First-principles data

hydroxylated α-Al2O3(1-102) surface with 4.1 terminal and 4.1 bridging OH groups per nm², O atom (bonded to H and C, and to Al of the surface; donating an H bond to O) of intact adsorbed acetic acid, surface coverage 0.82 nm⁻² by r2SCAN+rVV10 (remark: a bond of the surface opens) → O–H bond length 1.00 Å, O–C bond length 1.51 Å, interatomic distance of the O-Al bond (adsorbate to substrate) 1.96 Å, H···O hydrogen-bond length (as donor) 1.65 Å, height h above the top non-H atom of the adsorbate-free slab -0.1 Å